{"formula": "monoclinic HfO2", "case": "tellurium dopant on an oxygen site (Te_O), on the O site with 3 Hf neighbours at a mean 2.08 Å, net spin 1 μB at charge +3 and 0 μB at charge +2, in a metastable form at charge +3", "xc": "HISS", "remark": "it has rearranged away from the named sites; one charge is never the lowest (negative U); the host also self-traps holes; such values missed their lab check", "full width at half maximum of the emission band at 0 K for hole capture at charge +2 [eV]": 0.50}
{"formula": "4H-SiC", "case": "vacancy–arsenic defect pair (Va_C–As_Si), on the hexagonal site of C and the hexagonal site of Si, net spin 1 μB at charge +2 and 0 μB at charge +1", "xc": "HSE06", "remark": "such values missed their lab check", "PL band width W(0 K) for electron capture by the +2 state [eV]": 0.36}